[DFT (r2SCAN)] Nb5Mn4P4 (I4/m), (121) surface, ending in Mn over P and Mn: azimuthally averaged tensile surface stress = 1.4 N/m
[r2SCAN+rVV10] C18H18Br2N2 (#14): volume = 11 Å3/atom
[r2SCAN with HSE06 band edges] wurtz-stannite Cu2MgSiS4, Si-on-Mg antisite defect (remark: further charges may be stable): number of unpaired electrons in the +2 charge state = 0.00, number of unpaired electrons in the +1 charge state = 1, number of unpaired electrons in the 0 charge state = 0.00, number of unpaired electrons in the -2 charge state = 0.00
[r2SCAN+rVV10 with HSE06 band edges] HgCdTe2 (#156), missing Te atom, growth environment in which the defect forms most readily, lattice site 1b (1/3, 2/3, 0.87) (remark: further charges may be stable): defect formation energy ΔH_D,q (q = +2, E_F = E_V) = 0.68 eV, defect formation energy ΔH_D,q (q = 0, E_F = E_V) = 1.27 eV